DFT results

Within r2SCAN+rVV10, orthorhombic BiLaMgSn (space group Pmmm) is found to have an absolute value of the nuclear quadrupole coupling constant of magnesium of 3.40 MHz, a max. NQR freq. (Mg) of 0.930 MHz, a tin electric field gradient (V_zz) of 21.2 ×10²¹ V/m², a η_Q(Sn) of 0.91, a bismuth electric field gradient (V_zz) of 56.0 ×10²¹ V/m² and a η_Q(Bi) of 0.59.